crystal & theory & log10 of the specific contact resistance in Ω cm² \\
\hline
P substituting for Ge in the amorphous layer at the Ti0.50(Si,Ge)0.50/Si0.5Ge0.5 interface (site 6, coordinated by 7 Ti, 1 Ge and 1 Si, sample 4) & a tunnelling model on HSE06 with spin–orbit coupling & -8.66 \\